Simulation summary

crystal & space group & theory & result \\
\hline
IrPt2Ag & R-3m & r2SCAN meta-GGA & interband ε2 (3 eV) 11; interband ε2 (5 eV) 4.9 \\
Sc2NiAg & Fm-3m & r2SCAN meta-GGA & elastic constant (C11) 143 GPa; elastic constant (C12) 81.4 GPa; elastic constant (C44) 34.8 GPa \\
Cs3SbF6 & R3, no. 146 & r2SCAN meta-GGA & electron mass (in the ab plane) 2.4 m_e; electron mass (along c) 1.3 m_e \\
GaAgLa2Te5 & Cmc21, no. 36 & r²SCAN+rVV10 & band centre from the valence band top (filled shells, Ga 4s) -6.97 eV; electrons per atom (filled shells, Ga 4p) 1.9; electrons per atom (filled shells, Te 5s) 1.7; band centre from the valence band top (filled shells, Te 5s) -10.79 eV; electrons per atom (filled shells, Te 5p) 4.4; band centre from the valence band top (filled shells, Te 5p) -2.32 eV \\
Bi5In2Ba2 & P4/mmm, no. 123 & r²SCAN+rVV10 & interband ε2 (0.5 eV) 55; interband ε2 (0.75 eV) 44; interband ε2 (1 eV) 47; interband ε2 (1.25 eV) 35; interband ε2 (1.5 eV) 28; interband ε2 (2 eV) 18 \\
Ta3Hf2Si4 & P21/c, no. 14 & r2SCAN meta-GGA & electrons per atom (filled shells, Hf 5d) 3.2; band centre from the Fermi level (filled shells, Hf 5d) -3.08 eV; electrons per atom (filled shells, Ta 5d) 4.3; band centre from the Fermi level (filled shells, Ta 5d) -3.16 eV; electrons per atom (filled shells, Si 3p) 2.9; band centre from the Fermi level (filled shells, Si 3p) -4.32 eV \\
Ag2RhBa2 & C2/m, no. 12 & r2SCAN meta-GGA & electrons per atom (filled shells, Ba 5p) 6.0; band centre from the Fermi level (filled shells, Ba 5p) -13.91 eV; electrons per atom (filled shells, Rh 4d) 9.0; band centre from the Fermi level (filled shells, Rh 4d) -1.37 eV; electrons per atom (filled shells, Ag 4d) 9.9; band centre from the Fermi level (filled shells, Ag 4d) -4.77 eV \\
LuLi3Br6 & C2/c, no. 15 & r²SCAN+rVV10 & mean electron mass 1.20 m_e \\
CuPtIrHf & Pmmm, no. 47 & r2SCAN meta-GGA & electrons per atom (filled shells, Cu 3d) 9.7; band centre from the Fermi level (filled shells, Cu 3d) -3.47 eV \\
BiSr2KF8 & I4/mmm, no. 139 & r2SCAN meta-GGA & electron density of states mass 5.9 m_e; effective density of conduction states at 300 K 3.6e+20 per cm³; distance to the next conduction band 0.44 eV; hole mass 5.2 m_e; hole density of states mass 8.0 m_e; effective density of valence states at 300 K 5.6e+20 per cm³ \\
BaZn2(AsO4)2 & R-3 & r2SCAN meta-GGA & quadrupole coupling size (Zn) 2.66 MHz; highest NQR line (Zn) 0.798 MHz; field gradient Vzz (As) -6.77 ×10²¹ V/m²; field gradient's asymmetry (As) 0.00; quadrupole coupling size (As) 50.9 MHz; highest NQR line (As) 25.5 MHz \\
MgSr2Cl6 & P21/c, no. 14 & r²SCAN+rVV10 & quadrupole coupling size (Mg) 3.19 MHz; highest NQR line (Mg) 0.848 MHz \\
Cu2MgSrH6 & C2/c, no. 15 & r²SCAN + SOC & valence spin splitting 0.00 meV; valence spin splitting coefficient α 0.00 eV Å; conduction spin splitting 0.00 meV; conduction spin splitting coefficient α 0.00 eV Å \\
K2SrI2Br2 & C2/m & r²SCAN + SOC & valence spin splitting 0.00 meV; valence spin splitting coefficient α 0.00 eV Å; conduction spin splitting 0.00 meV; conduction spin splitting coefficient α 0.00 eV Å \\
RuSrLiF6 & P312, no. 149 & r²SCAN shifted to the HSE06 gap & refractive index at long wavelengths 1.52; electronic permittivity 2.30; refractive index at 589 nm 1.53; birefringence at long wavelengths 0.013; birefringence at 589 nm 0.013; Abbe number 60 \\
Au2RuY3 & P4/mmm, no. 123 & r2SCAN meta-GGA & volume 22 Å³/atom \\
VSc2O5 & Pna21, no. 33 & r²SCAN+U & nearest neighbours (V–O) 1.73 Å; nearest neighbours (Sc–O) 2.02 Å \\
K3VP2O8 & P-3m1, no. 164 & r²SCAN+U shifted to the HSE06 gap & onset of direct absorption at 1 per μm 3.34 eV; theoretical onset above band gap 0.29 eV; onset of direct absorption at 10 per μm 4.55 eV; direct absorption at 589 nm 0.00 per μm; efficiency of an ideal solar cell 0.5 μm thick by direct absorption 1.1 % \\
VMnRb2F6 & Fm-3m, no. 225 & HSE06 hybrid DFT & sizes of the largest moments within atomic spheres (Mn) 4.27 μB; sizes of the largest moments within atomic spheres (V) 2.28 μB \\
CsSbP2S7 & C2, no. 5 & HSE06 hybrid DFT & theoretical band gap 2.8 eV \\
Ta3TiCa4N8 & R-3m, no. 166 & r2SCAN meta-GGA & volume 12 Å³/atom \\
SnLa2Si2 & P4/mbm, no. 127 & r2SCAN meta-GGA & mean Bader basin volume (La) 23.5 Å³; mean Bader basin volume (Sn) 31.1 Å³; mean Bader basin volume (Si) 25.1 Å³ \\
LiNa2P & P63/mmc, no. 194 & r2SCAN meta-GGA & energy of formation -0.6 eV/atom \\
C12H10Cu3I3N6 & P-1, no. 2 & r²SCAN+rVV10 shifted to the HSE06 gap & refractive index at 589 nm (at 12° from a) 1.91; refractive index at 589 nm (at 19° from b) 2.16; refractive index at 589 nm (at 9° from c) 2.24 \\